TiIn3C3 in P63/mmc, with the lattice vectors of ScIn3C3 by DFT (PBEsol) → transverse sound velocity v_t of the polycrystalline aggregate 2.180 km/s, Debye temperature from elastic constants 295.4 K